DFT results

We ran optB88-vdW on the (110) surface of ZnSnSb2 [I-42d] (6.7 Å film) (remark: doubtful: it includes the strain energy of another functional's geometry) and found that its specific surface energy is 0.6 J/m2.
When the (100) surface of MgZn3O4 [Imm2] (8.6 Å film) is calculated with SevenNet-0 (machine-learned potential), the specific surface energy is 1.0 J/m2.